DFT results

Ta-Ti-Ni compound TaTiNi10 (C2/m) by r2SCAN → bulk modulus B 225 GPa
La-Ag-Al compound LaAg2Al2 (I4/mmm) by PBEsol → bulk modulus B 84 GPa
Mn-Fe-Ni-Ga compound MnFe4Ni2Ga (Amm2) by PBEsol (remark: doubtful) → bulk modulus B 187 GPa
TaIr2Cu (I4/mmm) by PET-MAD-S 1.6 (machine-learned potential) → bulk modulus B 233 GPa
Cr-Co compound CrCo4 (I4/m) by MEAM (force field) → bulk modulus B 193 GPa
Ti-Ru-Pd compound Ti3RuPd4 (P4/mmm) by PET-OMAD-S (machine-learned potential) → bulk modulus B 181 GPa
Rb2K4SbBi (P-6m2) by PBEsol → bulk modulus B 12 GPa
SrNiSiN (P4/nmm) by SevenNet-0 (machine-learned potential) (remark: doubtful: it relaxed to a cell whose proportions differ from the given one's by over 8%) → bulk modulus B 97 GPa